Relaxed structures from a DFT study of Mg on Al's site at the As core of the 30° Shockley partial in AlAs (F-43m)

They can include metastable forms and reference structures, such as a clean host or a free molecule. Learned potentials proposed many of the starting structures, and made any amorphous part.

The defect in the dipole's cell (Al287As288Mg, charge -2, net moment 1 μB), relaxed in r2SCAN:
576
Lattice="21.4726 -19.6914 0.9582 20.3661 19.6914 -0.876 0 0 16.0645" pbc="T T T"
As 12.511 9.416 -0.377
Al 14.847 10.227 -0.254
Al 28.772 10.241 -0.311
As 17.219 6.142 -0.208
As 24.188 6.133 -0.176
Al 26.5 6.949 -0.231
Al 19.541 6.952 -0.175
As 19.514 9.408 -0.186
As 26.468 9.403 -0.233
Al 21.834 10.223 -0.18
As 14.874 12.692 -0.228
Al 17.208 13.508 -0.151
Al 24.148 13.496 -0.172
Al 24.258 3.677 -0.121
As 21.832 12.677 -0.143
As 24.162 15.942 -0.094
As 17.269 15.967 -0.06
Al 22.075 0.402 0.023
Al 19.603 16.804 -0.035
As 13.025 -0.463 0.056
Al 26.905 -2.861 0.222
Al 13.012 -2.924 0.252
As 29.34 -6.948 0.382
Al 10.752 -6.323 0.447
As 10.788 -3.924 0.438
As 31.689 -3.596 0.369
Al 31.669 -6.081 0.473
As 8.404 -7.014 0.599
Al 6.098 -2.909 0.696
Al 34.045 -2.819 0.828
As 6.136 -0.491 0.832
Al 3.938 0.41 0.958
As 41.252 -0.424 1.077
Al 38.964 0.41 1.137
As 34.206 -0.376 1.229
As 4.26 2.868 1.23
Al 6.635 3.677 1.343
As 6.655 6.152 1.383
Al 34.545 3.748 1.479
As 34.588 6.196 1.515
As 32.236 3.02 1.636
Al 9.002 6.937 1.558
Al 11.346 10.269 1.607
As 9.649 -0.628 1.657
As 11.442 2.811 1.672
As 13.71 6.14 1.707
Al 29.956 7.009 1.658
As 29.942 9.451 1.677
Al 13.754 3.674 1.779
Al 27.723 3.684 1.828
As 20.711 6.136 1.841
As 27.664 6.143 1.771
Al 16.037 6.954 1.787
Al 23.027 6.953 1.832
As 16.024 9.416 1.766
As 22.998 9.408 1.823
Al 18.351 10.23 1.82
Al 25.314 10.229 1.784
As 25.309 12.681 1.818
As 30.077 -0.429 1.918
As 18.463 2.864 1.886
As 25.42 2.86 1.893
Al 20.777 3.679 1.9
As 18.365 12.69 1.858
Al 20.69 13.512 1.876
Al 23.064 16.809 1.943
As 23.257 -0.42 2.037
Al 11.808 0.37 1.984
Al 18.618 0.41 2.04
Al 25.561 0.403 2.003
As 20.738 15.97 1.964
As 16.327 -0.414 2.073
As 18.755 -16.817 2.213
Al 21.075 -15.989 2.181
Al 21.139 -6.149 2.249
As 21.08 -3.691 2.177
Al 16.438 -2.872 2.193
Al 23.395 -2.874 2.181
As 21.145 -13.526 2.253
Al 16.53 -12.69 2.31
Al 23.473 -12.712 2.267
As 16.533 -10.236 2.331
As 23.492 -10.247 2.287
Al 18.847 -9.421 2.286
Al 25.82 -9.43 2.332
As 18.824 -6.964 2.265
As 25.81 -6.967 2.298
Al 14.184 -6.166 2.335
As 14.146 -3.711 2.28
As 28.096 -3.688 2.27
Al 30.419 -2.83 2.306
Al 32.209 0.668 2.303
Al 28.139 -6.146 2.367
Al 9.586 -2.994 2.351
As 30.496 -10.271 2.467
Al 11.901 -9.46 2.457
As 11.892 -7.022 2.478
As 32.839 -6.941 2.512
Al 7.25 -6.169 2.62
Al 35.183 -6.157 2.728
As 7.258 -3.725 2.678
As 35.237 -3.696 2.817
Mg 7.522 0.406 2.819
Al 37.593 -2.886 2.915
As 2.828 -0.42 2.981
Al 0.548 0.414 3.035
As 37.808 -0.432 3.123
Al 35.511 0.372 3.22
As 7.852 2.915 3.347
As 35.663 2.854 3.447
Al 33.434 6.999 3.542
Al 10.186 3.634 3.61
As 10.205 6.117 3.591
As 12.522 9.437 3.639
Al 31.143 3.826 3.676
As 31.104 6.258 3.663
Al 12.522 6.962 3.692
Al 28.782 10.256 3.698
As 14.951 2.862 3.825
As 28.888 2.86 3.825
As 17.216 6.137 3.81
As 24.193 6.138 3.838
Al 19.539 6.951 3.843
Al 26.504 6.963 3.782
As 19.518 9.41 3.83
As 26.475 9.417 3.782
Al 14.854 10.244 3.763
Al 21.839 10.23 3.836
As 14.872 12.708 3.791
Al 24.166 13.514 3.842
As 21.948 2.86 3.918
Al 17.274 3.677 3.876
Al 24.255 3.68 3.893
As 21.847 12.687 3.872
Al 17.206 13.516 3.869
As 24.211 15.967 3.921
As 26.688 -0.42 4.045
Al 15.105 0.409 4.045
Al 22.09 0.404 4.032
Al 28.991 0.383 3.963
As 17.259 15.974 3.966
Al 19.594 16.807 3.986
As 12.801 -0.43 4.11
As 19.793 -0.417 4.05
As 22.224 -16.812 4.18
Al 17.6 -15.996 4.236
Al 24.568 -15.998 4.196
As 17.605 -3.693 4.205
As 24.574 -3.695 4.212
Al 19.909 -2.872 4.174
Al 26.896 -2.868 4.246
As 17.671 -13.53 4.303
As 24.633 -13.529 4.274
Al 19.987 -12.708 4.268
Al 26.97 -12.712 4.344
As 20.003 -10.245 4.292
Al 15.375 -9.424 4.349
Al 22.325 -9.429 4.291
As 15.353 -6.972 4.335
As 22.308 -6.968 4.266
Al 24.631 -6.153 4.292
Al 17.659 -6.149 4.273
Al 12.956 -2.883 4.27
As 13.071 -10.253 4.443
As 26.996 -10.24 4.352
As 29.344 -6.945 4.399
As 10.66 -3.69 4.449
As 31.704 -3.587 4.382
Al 29.332 -9.424 4.454
Al 10.703 -6.154 4.465
Al 31.674 -6.077 4.487
As 8.401 -6.99 4.607
Al 6.16 -2.86 4.754
Al 34.082 -2.85 4.831
As 6.304 -0.432 4.929
Al 32.278 0.668 4.892
Al 4.047 0.404 4.99
As 41.209 -0.42 5.106
Al 38.917 0.411 5.171
As 4.27 2.875 5.236
As 34.414 -0.443 5.264
Al 6.636 3.7 5.306
As 6.658 6.168 5.41
Al 34.568 3.753 5.479
As 34.597 6.2 5.53
Al 9.008 6.939 5.567
Al 11.347 10.272 5.624
As 11.413 2.82 5.685
As 32.279 2.998 5.655
As 13.704 6.134 5.726
Al 29.951 7.023 5.687
As 29.938 9.464 5.696
Al 13.738 3.663 5.804
Al 27.714 3.69 5.816
As 27.66 6.149 5.783
Al 16.033 6.95 5.804
Al 23.027 6.951 5.847
As 16.023 9.414 5.78
As 22.996 9.406 5.84
Al 18.351 10.229 5.836
Al 25.312 10.224 5.801
As 25.303 12.674 5.838
As 18.462 2.863 5.902
As 25.412 2.861 5.905
Al 20.776 3.678 5.916
As 20.711 6.135 5.857
As 18.37 12.688 5.871
Al 20.695 13.513 5.889
Al 23.071 16.815 5.946
As 16.317 -0.416 6.048
As 30.273 -0.363 5.961
Al 18.611 0.408 6.034
Al 25.527 0.404 6.032
As 20.747 15.971 5.973
As 23.232 -0.423 6.062
Al 11.625 0.389 6.125
As 18.744 -16.817 6.23
Al 21.068 -15.989 6.195
As 21.076 -3.693 6.197
Al 16.425 -2.872 6.198
Al 23.39 -2.876 6.2
As 21.143 -13.526 6.268
Al 16.536 -12.686 6.324
Al 23.471 -12.707 6.28
As 23.495 -10.242 6.302
Al 18.848 -9.42 6.304
Al 25.824 -9.424 6.349
As 18.822 -6.963 6.284
As 25.82 -6.959 6.314
Al 14.179 -6.158 6.341
Al 21.137 -6.15 6.267
As 14.13 -3.705 6.273
As 28.122 -3.666 6.283
Al 30.449 -2.793 6.319
As 16.535 -10.232 6.35
Al 11.895 -9.441 6.449
As 11.879 -6.998 6.441
Al 28.151 -6.132 6.382
As 30.499 -10.27 6.486
As 32.837 -6.939 6.531
Al 7.248 -6.197 6.644
Al 9.549 -2.957 6.554
As 7.249 -3.764 6.725
Al 35.18 -6.155 6.756
As 35.225 -3.693 6.86
Al 37.579 -2.878 6.942
As 9.569 -0.577 6.928
As 2.828 -0.412 6.966
Al 0.551 0.42 7.031
Al 7.38 0.398 6.969
As 37.761 -0.419 7.179
Al 35.463 0.433 7.306
As 7.778 2.841 7.334
As 35.663 2.891 7.475
Al 10.16 3.583 7.632
As 10.174 6.078 7.609
Al 33.429 7.004 7.552
Al 31.121 3.761 7.666
As 31.113 6.211 7.666
Al 12.502 6.938 7.708
As 12.512 9.419 7.655
Al 28.775 10.248 7.719
As 14.96 2.858 7.839
As 28.853 2.885 7.83
As 17.218 6.141 7.826
Al 26.501 6.952 7.801
As 19.517 9.412 7.847
As 26.47 9.406 7.799
Al 14.848 10.229 7.778
As 14.876 12.694 7.805
Al 29.026 0.435 7.913
As 21.946 2.857 7.936
Al 17.275 3.682 7.891
Al 24.256 3.678 7.911
As 24.188 6.134 7.856
Al 19.54 6.953 7.859
Al 21.839 10.23 7.852
As 21.843 12.688 7.89
Al 17.21 13.51 7.881
Al 24.162 13.514 7.858
As 24.193 15.97 7.938
As 26.726 -0.411 8.03
As 17.272 15.969 7.973
Al 19.607 16.805 7.998
As 12.92 -0.437 8.103
As 19.762 -0.416 8.069
Al 15.179 0.404 8.056
Al 22.066 0.401 8.055
As 22.225 -16.808 8.19
Al 24.568 -15.99 8.196
As 17.588 -3.689 8.218
As 24.583 -3.69 8.224
Al 19.895 -2.872 8.19
Al 17.608 -15.989 8.258
As 17.674 -13.525 8.32
As 24.631 -13.523 8.288
Al 19.99 -12.706 8.285
As 20.008 -10.244 8.307
Al 22.329 -9.428 8.307
As 15.339 -6.966 8.349
As 22.313 -6.967 8.281
Al 17.649 -6.146 8.288
Al 24.635 -6.149 8.306
Al 12.975 -2.894 8.289
Al 26.906 -2.861 8.254
Al 26.967 -12.706 8.363
As 26.994 -10.237 8.373
Al 15.366 -9.42 8.364
As 29.341 -6.947 8.417
As 31.689 -3.595 8.403
As 13.054 -10.236 8.451
Al 29.331 -9.426 8.47
Al 10.739 -6.252 8.49
Al 31.669 -6.081 8.506
As 10.735 -3.841 8.488
As 8.408 -7.009 8.628
Al 6.138 -2.872 8.755
Al 34.044 -2.819 8.86
As 6.205 -0.412 8.957
Al 3.95 0.424 9.007
As 41.252 -0.423 9.117
Al 38.964 0.411 9.173
As 34.204 -0.375 9.259
As 4.237 2.881 9.255
Al 6.605 3.671 9.329
As 6.654 6.143 9.421
Al 34.545 3.747 9.509
As 34.588 6.195 9.541
Al 9.001 6.926 9.586
Al 11.344 10.263 9.641
As 11.427 2.809 9.698
As 32.236 3.021 9.667
As 13.703 6.133 9.739
Al 29.958 7.009 9.688
As 29.943 9.45 9.705
Al 13.744 3.666 9.812
As 27.665 6.143 9.801
Al 16.032 6.95 9.82
As 16.021 9.413 9.798
Al 25.31 10.223 9.816
As 30.076 -0.429 9.95
As 18.457 2.861 9.919
As 25.42 2.859 9.924
Al 20.772 3.676 9.932
Al 27.723 3.684 9.859
As 20.708 6.134 9.874
Al 23.025 6.95 9.864
As 22.995 9.406 9.856
Al 18.349 10.229 9.852
As 18.366 12.689 9.89
As 25.302 12.674 9.851
Al 20.692 13.513 9.908
As 9.532 -0.598 10.049
Al 25.561 0.403 10.032
As 20.743 15.971 9.996
Al 23.07 16.809 9.973
As 16.301 -0.415 10.105
As 23.257 -0.421 10.063
Al 11.708 0.373 10.077
Al 18.599 0.407 10.07
As 18.756 -16.816 10.246
Al 21.076 -15.988 10.212
As 21.08 -3.692 10.204
Al 16.425 -2.871 10.225
Al 23.395 -2.875 10.211
As 21.144 -13.526 10.286
Al 16.53 -12.691 10.339
Al 23.471 -12.71 10.298
As 23.492 -10.246 10.32
Al 18.847 -9.422 10.316
As 18.824 -6.965 10.292
As 25.81 -6.966 10.332
Al 21.139 -6.15 10.279
As 14.129 -3.701 10.307
As 28.096 -3.688 10.303
Al 30.419 -2.83 10.339
Al 32.208 0.669 10.334
As 16.534 -10.236 10.359
Al 25.819 -9.428 10.369
Al 14.178 -6.156 10.366
Al 28.139 -6.147 10.4
As 30.495 -10.279 10.502
Al 11.897 -9.447 10.484
As 11.883 -7.005 10.505
As 32.837 -6.946 10.546
Al 9.555 -2.964 10.471
Al 7.246 -6.199 10.65
As 7.254 -3.761 10.719
Al 35.181 -6.16 10.761
As 35.235 -3.699 10.849
Al 37.59 -2.887 10.946
Al 7.512 0.397 10.914
As 2.836 -0.419 11.02
Al 0.549 0.416 11.073
As 37.801 -0.432 11.154
Al 35.505 0.372 11.252
As 7.8 2.835 11.344
As 35.662 2.854 11.479
Al 10.175 3.577 11.641
As 10.178 6.072 11.627
Al 33.435 6.994 11.568
Al 31.143 3.825 11.708
As 31.104 6.256 11.694
Al 12.504 6.933 11.725
As 12.511 9.414 11.673
Al 28.784 10.241 11.73
As 17.211 6.133 11.842
Al 26.504 6.959 11.814
As 26.473 9.412 11.813
Al 14.844 10.231 11.795
As 14.867 12.698 11.823
As 14.945 2.852 11.857
As 21.949 2.858 11.948
As 28.887 2.86 11.856
Al 17.269 3.672 11.909
Al 24.255 3.678 11.924
As 24.193 6.135 11.869
Al 19.535 6.948 11.875
As 19.515 9.408 11.862
Al 21.837 10.228 11.868
As 21.846 12.687 11.905
Al 17.201 13.51 11.9
Al 24.167 13.512 11.876
Al 28.99 0.383 11.994
As 17.255 15.97 11.996
As 24.211 15.971 11.958
Al 19.589 16.804 12.015
As 19.799 -0.419 12.069
As 26.687 -0.42 12.075
Al 15.099 0.398 12.095
Al 22.093 0.403 12.058
As 22.221 -16.812 12.214
Al 24.561 -15.993 12.229
As 17.607 -3.697 12.228
As 24.573 -3.694 12.243
Al 19.91 -2.874 12.202
As 12.788 -0.435 12.179
Al 17.6 -15.996 12.268
As 17.669 -13.53 12.334
As 24.629 -13.527 12.309
Al 19.986 -12.708 12.3
As 20.002 -10.245 12.323
Al 22.323 -9.429 12.323
As 22.306 -6.968 12.297
Al 17.661 -6.152 12.301
Al 24.629 -6.151 12.324
Al 12.958 -2.888 12.314
Al 26.895 -2.867 12.277
Al 26.967 -12.718 12.378
As 26.995 -10.246 12.387
Al 15.376 -9.427 12.377
As 15.356 -6.976 12.358
As 29.343 -6.949 12.432
As 31.702 -3.589 12.414
As 13.073 -10.258 12.462
Al 29.331 -9.429 12.487
Al 10.707 -6.173 12.515
Al 31.673 -6.08 12.52
As 10.668 -3.713 12.523
As 8.405 -7.008 12.638
Al 6.171 -2.899 12.767
Al 34.08 -2.852 12.863
As 6.363 -0.436 12.915
Al 32.276 0.668 12.923
Al 4.056 0.404 13.019
As 41.196 -0.423 13.131
Al 38.908 0.412 13.201
As 34.411 -0.444 13.296
As 4.259 2.868 13.271
Al 6.618 3.665 13.353
As 6.66 6.138 13.434
Al 34.567 3.752 13.51
As 34.595 6.199 13.56
Al 9.004 6.925 13.603
As 11.395 2.78 13.733
As 32.278 2.998 13.688
Al 29.951 7.016 13.72
As 29.939 9.455 13.73
Al 11.343 10.264 13.656
Al 13.732 3.643 13.835
Al 27.714 3.687 13.849
As 13.692 6.115 13.759
As 27.659 6.146 13.815
Al 16.024 6.94 13.835
As 16.016 9.405 13.812
Al 25.309 10.216 13.832
As 18.467 2.862 13.932
As 25.412 2.86 13.937
Al 20.78 3.677 13.947
As 20.711 6.134 13.888
Al 23.027 6.948 13.878
As 22.993 9.402 13.871
Al 18.346 10.223 13.867
As 18.364 12.683 13.902
As 25.297 12.665 13.871
Al 20.688 13.508 13.921
As 30.271 -0.363 13.993
As 20.737 15.966 14.002
Al 23.059 16.809 13.981
As 16.356 -0.424 14.066
As 23.233 -0.423 14.092
Al 18.639 0.408 14.059
Al 25.528 0.403 14.064
Al 21.067 -15.988 14.231
As 21.077 -3.693 14.227
Al 16.442 -2.88 14.228
Al 23.39 -2.876 14.231
Al 11.661 0.361 14.237
As 18.743 -16.816 14.263
As 21.14 -13.525 14.302
Al 23.468 -12.708 14.316
As 23.493 -10.243 14.335
Al 18.847 -9.421 14.336
As 18.823 -6.964 14.315
As 25.818 -6.959 14.345
Al 21.137 -6.15 14.299
As 14.152 -3.723 14.298
As 28.12 -3.666 14.315
Al 16.535 -12.688 14.356
As 16.535 -10.233 14.38
Al 25.821 -9.424 14.381
Al 14.19 -6.175 14.37
Al 28.149 -6.132 14.414
Al 30.448 -2.794 14.351
As 30.495 -10.281 14.517
Al 11.903 -9.472 14.476
As 11.898 -7.038 14.467
As 32.834 -6.946 14.562
Al 9.552 -3.038 14.629
Al 7.246 -6.226 14.668
As 7.241 -3.794 14.75
Al 35.177 -6.159 14.787
As 35.223 -3.697 14.891
Al 37.576 -2.88 14.973
As 2.815 -0.417 14.978
Al 0.541 0.42 15.048
Al 7.357 0.391 15.029
As 9.564 -0.635 15.217
As 37.757 -0.42 15.21
Al 35.461 0.434 15.338
As 7.779 2.83 15.381
As 35.661 2.892 15.507
As 10.172 6.075 15.646
Al 33.431 6.995 15.587
Al 10.166 3.582 15.68
Al 31.12 3.759 15.7
As 31.113 6.208 15.701
Al 12.501 6.935 15.742
Al 29.024 0.435 15.946
As 14.97 2.86 15.87
As 28.852 2.884 15.863
Al 17.284 3.685 15.921
As 21.949 2.858 15.968
As 19.774 -0.416 16.101
As 26.724 -0.411 16.063
Al 15.255 0.414 16.072
As 22.226 -16.811 16.225
Al 24.573 -15.998 16.249
Al 19.903 -2.872 16.222
Al 17.606 -15.988 16.291
As 24.631 -13.53 16.32
Al 19.988 -12.706 16.319
As 20.006 -10.243 16.34
Al 22.327 -9.427 16.34
As 22.311 -6.966 16.313
Al 17.654 -6.15 16.321
Al 24.634 -6.149 16.338
As 17.598 -3.693 16.252
As 24.582 -3.689 16.257
As 17.672 -13.524 16.353
Al 26.967 -12.715 16.39
As 26.994 -10.244 16.398
Al 15.368 -9.427 16.397
As 15.346 -6.973 16.383
As 13.058 -10.247 16.486
Al 29.329 -9.427 16.5
